the Ir-Pd compound Ir2Pd3 [R-3m, #166] was studied in SevenNet-l3i5 (machine-learned potential), where its elastic modulus C44 equals 47.58 GPa, its VRH Poisson's ratio equals 0.360, its polycrystalline P-wave velocity equals 4.426 km/s, its polycrystalline shear wave velocity equals 2.071 km/s and its Debye temperature (elastic) equals 280.5 K. Within MACE-MPA-0 (machine-learned potential), the Pt-Ni-Cu compound PtNi2Cu5 [I4/mmm, #139] is found to have an elastic modulus C44 of 95.92 GPa, a VRH Poisson's ratio of 0.322, a polycrystalline P-wave velocity of 4.822 km/s, a polycrystalline shear wave velocity of 2.473 km/s and a Debye temperature (elastic) of 358.0 K. Within PET-OMat-S (machine-learned potential), NiGeO3 [R-3, #148] is found to have an elastic modulus C44 of 82.54 GPa, a VRH Poisson's ratio of 0.280, a polycrystalline P-wave velocity of 7.181 km/s, a polycrystalline shear wave velocity of 3.973 km/s and a Debye temperature (elastic) of 612.3 K. the tin nickel sulfide SnNi2S3 [P-3m1, #164] was studied in SevenNet-l3i5 (machine-learned potential), where its elastic modulus C44 equals 18.80 GPa, its maximum phonon frequency at Γ (simulation cell) equals 318.5 cm-1, its VRH Poisson's ratio equals 0.378, its polycrystalline P-wave velocity equals 3.876 km/s, its polycrystalline shear wave velocity equals 1.717 km/s and its Debye temperature (elastic) equals 220.1 K. Within PET-OMat-S+D3(BJ) (machine-learned potential), the tin platinum sulfide Sn2PtS6 [R-3, #148] (remark: doubtful: it relaxed to a cell whose proportions differ from the given one's by over 8%) is found to have an elastic modulus C44 of 14.89 GPa and a VRH Poisson's ratio of 0.227. Ba2Sr2Se3Te [I4/mmm, #139] was studied in vdW-DF-C09, where its elastic modulus C44 equals 17.37 GPa, its VRH Poisson's ratio equals 0.253, its polycrystalline P-wave velocity equals 3.951 km/s, its polycrystalline shear wave velocity equals 2.273 km/s and its Debye temperature (elastic) equals 230.5 K. TaW8 [I4/mmm] was studied in SevenNet-0 (machine-learned potential), where its elastic modulus C44 equals 27.02 GPa, its VRH Poisson's ratio equals 0.447, its polycrystalline P-wave velocity equals 4.201 km/s, its polycrystalline shear wave velocity equals 1.306 km/s and its Debye temperature (elastic) equals 174.3 K. Within PET-OMAD-S (machine-learned potential), the gold gallium selenide AuGaSe2 [I-42m, #121] is found to have an elastic modulus C44 of 0.68 GPa and a VRH Poisson's ratio of 0.370. Within MACE-MPA-0 (machine-learned potential), the niobium cobalt gallium antimonide Nb2Co2GaSb [I-42d, #122] is found to have an elastic modulus C44 of 70.87 GPa, a VRH Poisson's ratio of 0.305, a polycrystalline P-wave velocity of 5.828 km/s, a polycrystalline shear wave velocity of 3.086 km/s and a Debye temperature (elastic) of 401.6 K. Ti4Mo4C3N5 [P3m1, #156] was studied in MACE-MPA-0 (machine-learned potential), where its elastic modulus C44 equals 107.7 GPa and its VRH Poisson's ratio equals 0.323. the Sc-Ti-In compound ScTi4In5 [P4/mmm, #123] was studied in MACE-MPA-0 (machine-learned potential), where its elastic modulus C44 equals 72.83 GPa, its VRH Poisson's ratio equals 0.275, its polycrystalline P-wave velocity equals 4.730 km/s, its polycrystalline shear wave velocity equals 2.634 km/s and its Debye temperature (elastic) equals 323.3 K. Within SevenNet-0 (machine-learned potential), the scandium zirconium sulfide ScZrS3 [P-6c2, #188] is found to have an elastic modulus C44 of 27.92 GPa, a maximum phonon frequency at Γ (simulation cell) of 345.4 cm-1, a VRH Poisson's ratio of 0.201, a polycrystalline P-wave velocity of 4.451 km/s, a polycrystalline shear wave velocity of 2.723 km/s and a Debye temperature (elastic) of 318.3 K. Within PET-OMAD-S (machine-learned potential), the calcium gold germanide Ca5Au4Ge [P4/mmm, #123] is found to have an elastic modulus C44 of 30.61 GPa, a VRH Poisson's ratio of 0.300, a polycrystalline P-wave velocity of 3.317 km/s, a polycrystalline shear wave velocity of 1.773 km/s and a Debye temperature (elastic) of 207.9 K. Within r²SCAN, Mg2STe [P3m1] is found to have an elastic modulus C44 of 14.41 GPa, a VRH Poisson's ratio of 0.338, a polycrystalline P-wave velocity of 4.669 km/s, a polycrystalline shear wave velocity of 2.309 km/s and a Debye temperature (elastic) of 254.9 K. the Cr-Al compound CrAl4 [I4/m, #87] was studied in SevenNet-l3i5 (machine-learned potential) (remark: doubtful: it relaxed to a cell whose proportions differ from the given one's by over 8%), where its elastic modulus C44 equals 39.14 GPa, its VRH Poisson's ratio equals 0.360, its polycrystalline P-wave velocity equals 6.715 km/s, its polycrystalline shear wave velocity equals 3.139 km/s and its Debye temperature (elastic) equals 429.0 K. the Rh-Pt compound Rh2Pt7 [P-31m, #162] was studied in PET-MAD-S 1.6 (machine-learned potential), where its elastic modulus C44 equals 55.60 GPa, its VRH Poisson's ratio equals 0.379, its polycrystalline P-wave velocity equals 3.961 km/s, its polycrystalline shear wave velocity equals 1.751 km/s and its Debye temperature (elastic) equals 238.4 K.